Calculated properties

Within WC, orthorhombic PdAg2ZnAl4 in Amm2 ((010)-plane biaxial strain: -0.8%) is found to have a mean in-plane stress σ∥ (positive = tensile) of -0.831 GPa. wurtzite GaN in P63mc (+3% biaxial strain in the (11-20) plane) was studied in DFT-PBEsol (remark: doubtful), where its mean in-plane stress σ∥ (positive = tensile) equals 10.80 GPa. monoclinic LaBi3O8 in Cm ((100)-plane biaxial strain: +3%) was studied in DFT (r2SCAN), where its mean in-plane stress σ∥ (positive = tensile) equals 5.292 GPa. Within DFT-PBE, orthorhombic CoCuSi2 in Pmn21 ((100)-plane biaxial strain: -0.75%) (remark: doubtful) is found to have a mean in-plane stress σ∥ (positive = tensile) of -1.345 GPa.